MnS [No. 129], pressure: 2 GPa; PBEsol; ρ: 4.657 g/cm^3; average nearest-neighbor distance ⟨dNN⟩: 2.216 Å; shortest distance between manganese and a neighbouring atom: 2.216 Å [experiment: MnS (Fm-3m) at ambient pressure: density = 3990 kg/m³ (298 K)]
ordered Sn0.25Ge0.625Si0.125 [No. 5]; PBE+D3; atomic volume: 26.4 Å3/atom